Simulation summary

evGW0@r²SCAN run on PbSiO4 (Cmmm) finished: computed smallest direct gap = 1.230 eV